| Formula | Space group | Case | Functional | Remark | Result |
|---|---|---|---|---|---|
| Al2MnTi | P4/mmm, #123 | point defect Fe_{Mn}, 1 in every 8 substituted | PBEsol | - | density of states within about 0.4 eV of the Fermi energy 0.780 states/eV per atom; degree of spin polarisation around EF -22.48 %; M_tot per cell 18.91 μ_B; maximum spin magnetic moment on a single atom 2.350 μ_B |
| AlLa3O | Pm-3m, #221 | - | PBEsol+SOC | - | density of states within about 0.4 eV of the Fermi energy 0.714 states/eV per atom |
| Cd3S4Sn | P4/mmm, #123 | point defect Sn_{Cd}× (site 2 of 2), 32-atom host supercell | HSE06 | - | density of states within about 0.4 eV of the Fermi energy 0.084 states/eV per atom |
| Al2AuZr | P4/mmm, #123 | point defect Pt_{Au}, 1 in every 8 substituted | LDA | - | density of states within about 0.4 eV of the Fermi energy 0.405 states/eV per atom |
| MgSnZn | Cmc2_1, #36 | point defect Ga_{Zn}, 1 in every 8 substituted | PBEsol | doubtful: it relaxed to a cell whose proportions differ from the given one's by over 8% | density of states within about 0.4 eV of the Fermi energy 0.297 states/eV per atom |
| Ti4Co7Ge6 | Im-3m | Li substituting for Co (6-fold site), 1 in 14 | PBEsol | - | density of states within about 0.4 eV of the Fermi energy 0.820 states/eV per atom |
| Au2PdSn3 | R-3c, #167 | point defect Ag_{Pd}, 1 in every 4 substituted | SOGGA | - | density of states within about 0.4 eV of the Fermi energy 0.350 states/eV per atom |
| In8Mg4Sr | C2/m, #12 | - | HSE06 | - | density of states within about 0.4 eV of the Fermi energy 0.371 states/eV per atom |
| InMgPdTi | P4mm, #99 | point defect V_{In}×, 32-atom host supercell | PBEsol | - | density of states within about 0.4 eV of the Fermi energy 0.849 states/eV per atom |
| NbNiSi | P4/nmm, #129 | - | r2SCAN+rVV10 | - | density of states within about 0.4 eV of the Fermi energy 0.658 states/eV per atom |
| Nb2O7Sr3 | I4/mmm, #139 | point defect V_{O}× (site 1 of 3), 24-atom host supercell | r2SCAN | - | density of states within about 0.4 eV of the Fermi energy 0.423 states/eV per atom |
| MgRh4Sc | F-43m, #216 | point defect V_{Mg}×, 24-atom host supercell | r2SCAN | - | density of states within about 0.4 eV of the Fermi energy 0.849 states/eV per atom |
| Ag4Al2CdTe8Zn | C2, #5 | - | r2SCAN+D4 | - | density of states within about 0.4 eV of the Fermi energy 0.505 states/eV per atom; mixing energy relative to Ag2ZnAlTe4 and Ag2CdAlTe4 in the I-4 structure 1.464 meV/atom |
| Ir3Ru | C2/m, #12 | - | r2SCAN | - | density of states within about 0.4 eV of the Fermi energy 0.873 states/eV per atom |
| PdSn5 | Fmmm, #69 | point defect Bi_{Sn} (site 1 of 3), 1 in every 20 substituted | LDA (VWN) | - | density of states within about 0.4 eV of the Fermi energy 0.443 states/eV per atom |
| GeSi3Sn2 | P3m1, #156 | point defect P_{Sn} (site 1 of 4), 1 in every 12 substituted | r2SCAN | - | density of states within about 0.4 eV of the Fermi energy 0.174 states/eV per atom |